First-principles data

Q: What does PBE0-D3(BJ)/SMD//B3LYP-D4 give for the aqueous cleavage of the Si-H bond of Si(SiH3)(NH2)(OH)-H (a cluster model of silicon with nitrogen) by HF (plus 3 explicit H2O, etchant conc. 1 M, proceeding associatively) (remark: this method missed its lab check; the change with temperature is unreliable; probably overstates the barrier, as another protonated group would leave first)?
A: The log10 of the Eyring rate per bond in s⁻¹ (80 °C, 1 mol/L of etchant) is -0.7.